First-principles data

According to r²SCAN ΔSCF on r²SCAN+rVV10 geometries, a surface Zr atom (bonded to 6 O, and to O of the adsorbate; 0.9 Å below the adsorbate-free surface's top heavy atom; one of 2 alike) beside intact adsorbed CoCp(CO)2 on ZrO2(-111) (monoclinic, clean surface) (coverage = 0.75/nm2) (remark: its lab check passed, but had no case like this; less sure for a transition metal in a compound) has an initial-state part of BE(Zr 3d5/2) − BE(substrate Zr 3d5/2) of -0.01 eV.